Simulation summary

hexagonal Ni$_5$Ge$_2$ [#185] was studied in r2SCAN, where its magnetic moment equals 0.00 μB per atom.
rhombohedral NbTa$_6$ [#148] was studied in r²SCAN+rVV10, where its magnetic moment equals 0.00 μB per atom.
Within r2SCAN, D03 Mg$_3$La is found to have a magnetic moment of 0.00 μB per atom.
Within r2SCAN, hexagonal Al$_5$InCa$_5$ [#187] is found to have a magnetic moment of 0.00 μB per atom.
CrB-type scandium monosilicide was studied in revTPSS, where its magnetic moment equals 0.00 μB per atom.
Within r2SCAN, orthorhombic AlTa$_4$C$_2$ [#63] is found to have a magnetic moment of 0.00 μB per atom.
orthorhombic Cs$_2$AsP$_2$ [#69] was studied in r²SCAN+rVV10, where its magnetic moment equals 0.00 μB per atom.
Within r2SCAN, Rh3Sn2Si [P1] is found to have a magnetic moment of 0.00 μB per atom.
Within r2SCAN, Mg2Sc3TiS8 [R-3m] (remark: the magnetic order is undecided) is found to have a magnetic moment of 0.07 μB per atom.
tetragonal SnTh$_2$N$_2$ [#139] was studied in r2SCAN, where its magnetic moment equals 0.00 μB per atom.
tetragonal Sn$_4$La$_{10}$O$_3$ [#139] was studied in r2SCAN, where its magnetic moment equals 0.00 μB per atom.
monoclinic WY$_8$Si$_7$O$_{28}$ [#8] was studied in r²SCAN0 (remark: the magnetic order is undecided), where its magnetic moment equals 0.05 μB per atom.
Within r2SCAN, triclinic potassium dimolybdate [#2] is found to have a magnetic moment of 0.00 μB per atom.
Y2OBr2 [P-3m1] was studied in r²SCAN+rVV10, where its magnetic moment equals 0.00 μB per atom.
monoclinic AuO [#14] was studied in r2SCAN, where its magnetic moment equals 0.00 μB per atom.
Within r²SCAN+U, MgGaVO4 [P4122] is found to have a magnetic moment of 0.00 μB per atom.
Ba3Er2O5Cl2 [I4/mmm] was studied in r2SCAN (remark: 4f moments left out), where its magnetic moment equals 0.00 μB per atom.
Within r2SCAN, hexagonal Al$_3$PdHf$_2$ [#194] (remark: the magnetic order is undecided) is found to have a magnetic moment of 0.21 μB per atom.
monoclinic Cd$_2$Si$_2$BiP$_3$ [#5] was studied in r²SCAN+rVV10, where its magnetic moment equals 0.00 μB per atom.
Within r²SCAN+rVV10, Rb2CaBr4 [I4/mmm] is found to have a magnetic moment of 0.00 μB per atom.
Within r2SCAN, La3Ni2Ga3 [Cmcm] is found to have a magnetic moment of 0.00 μB per atom.
monoclinic HgGd$_2$O$_4$ [#12] was studied in r²SCAN+rVV10 (remark: the magnetic order is undecided), where its magnetic moment equals 0.00 μB per atom.
tetragonal Al$_2$BaSi$_2$ [#139] was studied in r2SCAN, where its magnetic moment equals 0.00 μB per atom.
Within r²SCAN+rVV10, orthorhombic Ba2SiO4 [Pnma] is found to have a magnetic moment of 0.00 μB per atom.
monoclinic Ta$_{24}$GaY$_7$N$_{48}$ [#8] was studied in r²SCANh, where its magnetic moment equals 0.00 μB per atom.
Within HSE06+D3, monoclinic ThTe$_2$Br$_2$ [#12] is found to have a magnetic moment of 0.00 μB per atom.
cubic AuSi$_{15}$C$_{16}$ [#217] was studied in r2SCAN, where its magnetic moment equals 0.00 μB per atom.
rhombohedral Sc$_4$Te$_2$Se [#166] was studied in PBEsol (remark: the magnetic order is undecided), where its magnetic moment equals 0.10 μB per atom.
SmNbRu2 [P4/mmm] was studied in r2SCAN (remark: 4f moments left out), where its magnetic moment equals 0.05 μB per atom.
TiTa6Re5 [Cmmm] was studied in r²SCAN+rVV10, where its magnetic moment equals 0.00 μB per atom.
Within r2SCAN, monoclinic Mn$_2$P$_5$O$_{16}$ [#13] (remark: the magnetic order is undecided) is found to have a magnetic moment of 0.00 μB per atom.
Nd3B2N4 [Immm] was studied in r2SCAN (remark: 4f moments left out), where its magnetic moment equals 0.00 μB per atom.